DFT results

crystal	symmetry	system	theory	substitution energy [eV]
ordered Ge6.5Si0.5C	No. 1	arsenic-for-germanium substitution (site 2 of 13), 1 out of 26	HSE06 hybrid DFT	0.11